DFT results

r²SCAN+rVV10 predicts that K4HgP2 [R-3m] has a low-frequency dielectric constant of 8.
DFT (r2SCAN) predicts that albite NaAlSi₃O₈ has a low-frequency dielectric constant of 6. Measurements on it find a static permittivity of 5.5 (albite, ceramic, microwave frequency).
DFT (PBEsol) predicts that SrLa₃Cd₂ [P4/mmm, #123] has an average volume per atom of 31 Å³ per atom.
DFT (r2SCAN) gives Ca4NiO6 [R-3c] a net spin moment of 0.0 μB per atom.